SnMnIr2 in No. 123 by derived from the RPA on the volume (on r²SCAN's orbitals) => density calculated in the random-phase approximation 14.94 g/cm3